DFT results

r²SCAN gives SrMo2O7 in R-3m, #166 a total magnetic moment per atom of 0.00 Bohr magnetons per atom.

r²SCAN gives CoNi4Zn2Ga2Ge2 in Immm, #71 a total magnetic moment per atom of 0.00 Bohr magnetons per atom.

r²SCAN predicts that CoRu3 in P6_3/mmc, #194 has a total magnetic moment per atom of 0.00 Bohr magnetons per atom.

r²SCAN predicts that Si4N5 in R-3 has a total magnetic moment per atom of 0.00 Bohr magnetons per atom.